In2BNP2 (No. 8) by HSE06 (remark: doubtful) -> calculated lowest direct bandgap 0.637 eV